Calculated properties

- SrRuO4 (space group I4_1/a), bands: r2scan, kelvin: 600: r2SCAN+DMFT on the frontier bands at 600 K, paramagnetic paramagnet's gap by DMFT on the frontier bands 3.6 eV, paramagnet's lasting local moment along one axis by DMFT on the frontier bands 2 μB
- MgMo2O4 (space group Fd-3m), bands: r2scan, kelvin: 600: r2SCAN+DMFT on the frontier bands at 600 K, paramagnetic paramagnet's gap by DMFT on the frontier bands 2.4 eV, paramagnet's lasting local moment along one axis by DMFT on the frontier bands 2.9 μB